Calculated properties

formula, space group, case, theory, remark, result
VCu3, "Fm-3m, no. 225", -, HSE06, without LO-TO splitting, top optical phonon 263 cm⁻¹
YScInN3, P3m1, "-2.25% biaxial strain in the (10-10) plane, other dimensions held", r2SCAN, -, "energy relative to the unstrained cell 20.25 meV/atom; mean in-plane stress, positive in tension -11.38 GPa"
Ca3Zn5S7Se, "P3m1, no. 156", -, PBEsol, without LO-TO splitting, top optical phonon 384 cm⁻¹
Zr3Ti3MnCo2Pd3, "Cmm2, no. 35", -, LDA, -, density of states within about 0.4 eV of the Fermi level 0.916 states/eV per atom
Rb2PdCl3Br, "Amm2, no. 38", -, r2SCAN, -, volume 34 Å³ per atom
LaAgCdSb2, P3m1, at 4 GPa, DD-RSH-CAM, -, calculated smallest direct gap 0.939 eV
In2Al3PAs4, I-4m2, at 2 GPa, PBEsol, doubtful, static permittivity 13
Pd5Sn, "C2/m, no. 12", +3% biaxial strain in the (010) plane, OFR2, -, calculated band gap 0.0 eV